Computed values

Calculations on the reaction O-[C5H13O2Si]* + HfI4 → O-HfI3* + [C5H13O2Si]I at a full inhibitor layer of trimethoxy(propyl)silane (bound by Si(nPr)(OMe)3 + H* → SiC5H13O2* + CH4O; 2.8 per nm²) on amorphous SiO2 with 4.1 OH per nm² (1.45 nm² cell, gas at 10 Pa) with transition-state theory on rev-vdW-DF2//r²SCAN+rVV10 (remark: not checked against measurements; a higher saddle may lie on the way; an unconfirmed saddle; one patch of a glass that a learned potential made; the slab has a lower form; with estimated vibrations) yield a log10 of the rate constant of the reaction from the adsorbed state in s⁻¹ (250 °C) of -16.5.

With transition-state theory on rev-vdW-DF2//r²SCAN+rVV10, we obtain for the reaction O-H* + MoO2(acac)2 → O-MoO(OH)(acac)2* (MoO2(acac)2 = bis(acetylacetonato)dioxomolybdenum) on β-Si3N4(0001) slab carrying 6.0 OH and 6.0 NH surface groups per nm² (1.50 nm² cell, gas at 10 Pa) (remark: this method missed its lab check on sticking probabilities; a higher saddle may lie on the way; an unconfirmed saddle; from a constrained structure, not a true saddle; the slab has a lower form; with estimated vibrations) a log10 of the rate constant of the reaction from the adsorbed state in s⁻¹ (250 °C) of 1.2.